NaSrBiF₆ [P3, trigonal] / r2SCAN meta-GGA / cell volume per atom: 14 Å^3/atom
ZrGeF₆ [R3, rhombohedral] / r2SCAN meta-GGA / cell volume per atom: 17 Å^3/atom
Dy₂SeSCl₂ [Pmm2, orthorhombic] / vdW-DF3-opt2 / cell volume per atom: 27 Å^3/atom
BaYCuS₃ [Cmcm, orthorhombic] / r2SCAN+rVV10 / cell volume per atom: 23 Å^3/atom
Gd₄BiO₄Br [Pmmn, orthorhombic] / r2SCAN+rVV10 / cell volume per atom: 20 Å^3/atom
Ni3In2 [Pnma] / r2SCAN meta-GGA / cell volume per atom: 15 Å^3/atom
Cs2LiBi [Cmcm] / r2SCAN+rVV10 / cell volume per atom: 45 Å^3/atom
LiSc2MoC2 [P-6m2] / r2SCAN meta-GGA / cell volume per atom: 15 Å^3/atom
NbNS [P3m1, trigonal] / r2SCAN+rVV10 / cell volume per atom: 16 Å^3/atom
Ba₃Y₂WO₉ [P3̄m1, trigonal] / r2SCAN meta-GGA / cell volume per atom: 16 Å^3/atom
Ca₃LaN₃ [Pm3̄m, cubic] / r2SCAN meta-GGA / cell volume per atom: 19 Å^3/atom
Sr₃NiIrO₆ [R3̄c, rhombohedral] / r2SCAN meta-GGA / cell volume per atom: 13 Å^3/atom